Calculated properties

1. slab model of the orthorhombic Pca21 HfO2 (111) surface (free-standing, 5 cation layers), top and bottom surfaces each losing 4 O per 45 Å² cell and gaining 2 F per O lost, polar direction c: r²SCAN+rVV10 (remark: not checked against measurements) change from the bulk in the spacing between cation layers 3 and 4 (counted from the polarization's positive face) 0.8 %, change from the bulk in the spacing between cation layers 4 and 5 (counted from the polarization's positive face) 15.8 %